Simulation summary

[LDA on PBEsol geometries] Ru (P63/mmc), randomly placed Sn atoms on Ru sites, 6.2 per 100 lattice sites: N(E_F) = 0.82 states/(eV atom)
[PBEsol ΔSCF on r²SCAN+rVV10 geometries] hydroxylated (-111) facet of m-HfO2 bearing 2.3 terminal and 2.3 bridging OH groups plus 2.3 adsorbed H2O per nm², Mg atom (in C5H5Mg; bonded to 5 C, and to 3 O of the surface) of the adsorbed product of the step O-H* + MgCp2 → O-Mg(C5H5)* + CpH, surface concentration Γ = 0.76 nm⁻² (remark: its lab check passed, but had no case like this; its calibration, in a metal, may not carry over; the product may have lower forms): BE(Mg 2p3/2) relative to E_vac of the surface prior to adsorption (single-line experimental calibration) = 54.76 eV